According to r2SCAN+rVV10, adsorbed CO on bare Re(0001) (molecularly adsorbed at 0.95 per nm²) has a surface deformation energy of 0.11 eV, an E(adsorbate in adsorbed geometry) − E(relaxed free adsorbate) of 0.22 eV, an interaction energy of the deformed adsorbate and surface of -2.49 eV, a nonlocal dispersion contribution to the adsorption energy of -0.19 eV, a ΔE<sub>ZPE</sub> on adsorption of 0.03 eV and a highest-frequency harmonic mode of the adsorbate of 1714 1/cm.
At the RPBE//r2SCAN+rVV10 level, the reaction F(g) → F(surface) on initially bare Ir(100), after adsorbing 20.4 F per nm² (1.18 nm² cell) (remark: r2SCAN+rVV10 missed its lab check; a rebuilt layer, which a real surface needn't reach) shows a mean differential reaction energy over the range from zero to this coverage of -2.90 eV.
At the r2SCAN level, an O atom (neighbours Ga at 1.85 Å (which has 4 O), Zn at 1.89 Å (4 O), Zn at 1.98 Å (4 O), Ga at 2.17 Å (5 O); 2.5 Å from the defect) at interstitial H (charge -1; as H on metal; nearest metals Ga at 1.6 Å, Zn at 2.2 Å, Ga at 2.5 Å, Zn at 2.9 Å and Zn at 3.0 Å) in amorphous Ga-Zn oxide (Ga:Zn = 1:1) (remark: such values missed their lab check; a learned potential made the glass; usually not the lowest form at this charge) shows a ¹⁷O C_Q of -2.11 MHz and an EFG asymmetry parameter η of 0.63.
According to HSE06, a N substitutional on O complexed with a Zn substitutional on Sn in rutile tin dioxide (charge -2, spin 1/2, about C2v symmetry, nucleus: O with 3 Sn at 2.06 to 2.09 Å, 2.96 Å from the atom with the most spin, mean of 4 alike) has an isotropic hyperfine interaction with the oxygen-17 nucleus of -3.04 MHz, an anisotropic ¹⁷O hyperfine coupling constant b (A∥ = a + 2b) of -2.12 MHz, a ¹⁷O quadrupolar coupling constant C<sub>Q</sub> of 6.51 MHz, an EFG asymmetry parameter η of 0.02, a N↑ − N↓ in the atom's Voronoi cell of 0.011 electrons and a site-projected net spin of p character (PAW sphere) of 0.008 electrons.
At the r2SCAN+rVV10 level, a Si atom (bonded to 2 Cl, and to O of the surface) of intact adsorbed SiCl2 on α-quartz SiO2(0001) with 9.7 geminal silanols per nm² (coverage 0.70 per nm²) shows a shortest Si–Cl bond of 2.15 angstrom, a Si-Cl bond length (max) of 2.18 angstrom, an interatomic distance of the Si-O bond (adsorbate to substrate) of 1.97 angstrom and a height relative to the topmost heavy atom of the surface before adsorption of 2.1 angstrom.
At the HSE06 level, an O vacancy with added N near the interface of amorphous SiO2 on amorphous InGaZnO4 (1.3 Å into the amorphous InGaZnO4 from interface 1) (remark: one site in one model; shallow levels aren't counted; the passivant doesn't stay bonded at the defect; includes a wider rearrangement of the stack; a more oxidized form may be more stable) shows a stable charge state at the a-InGaZnO<sub>4</sub> VBM of 5 e.
According to PBEsol, polar orthorhombic (Pca21) Hf0.5Zr0.5O2 with N on 3.12% of the anion sites and compensating vacancies on 1.56% of the O sites ((001) film at -2% biaxial strain, one quasi-random Hf16Zr16O61N2 cell) (remark: not checked against measurements) has a computed bandgap energy (counting any defect levels) of 3.4 eV.
According to r2SCAN+rVV10//rev-vdW-DF2, dissociation of adsorbed Si<sub>2</sub>Cl<sub>6</sub> into 2 SiCl<sub>3</sub>* on Si-terminated NbSi<sub>2</sub>(10-12) precovered with 6.5 CH<sub>3</sub> nm⁻² (A = 1.53 nm²) (remark: the same calculation in rev-vdW-DF2 missed its lab check on clean surfaces' barriers; the surface itself rearranges; the layer rearranges into a higher form than its reference, and a lower one may exist; may include a further rebuilding of the surface; any barrier to entering the layer is left out; further bonds break past the saddle) has an apparent activation energy relative to the gas-phase reactant of 1.65 eV.